Computed values

revPBE+D3(BJ) predicts that In<sub>4</sub>SeS<sub>3</sub> (P3m1) has an electron effective mass of 0.13 electron masses.

PBEsol gives K<sub>2</sub>ZnO<sub>2</sub> (Immm) an electron effective mass of 0.40 electron masses.

r2SCAN gives Al<sub>4</sub>InN<sub>5</sub> (R-3m) an electron effective mass of 0.53 electron masses.

LDA predicts that La<sub>2</sub>ScYO<sub>6</sub> (P4/mmm) has an electron effective mass of 0.76 electron masses.

PBE gives AlInN<sub>2</sub> (P-4m2) (on the lattice of AlGaN2) an electron effective mass of 0.22 electron masses.

WC gives In<sub>2</sub>AlP<sub>2</sub>As (P3m1) an electron effective mass of 0.06 electron masses.

r2SCAN predicts that ZrSiO4 (Ima2) (at 3 GPa) has an electron effective mass of 0.73 electron masses.

LAK gives Sc<sub>2</sub>TaNbO<sub>8</sub> (C2) an electron effective mass of 2.28 electron masses.

PBEsol gives Zr3HfO8 (P-4m2) (+1% biaxial strain in the (001) plane) an electron effective mass of 0.79 electron masses.

PBE gives YGa<sub>4</sub>N<sub>5</sub> (R-3m) an electron effective mass of 0.23 electron masses.

PBE gives Na<sub>2</sub>CO<sub>3</sub> (C2/m) (-0.75% biaxial strain in the (001) plane) an electron effective mass of 0.61 electron masses.

PBEsol gives H<sub>2</sub>CdGeO<sub>4</sub> (Pm) (-2% biaxial strain in the (001) plane) an electron effective mass of 0.26 electron masses.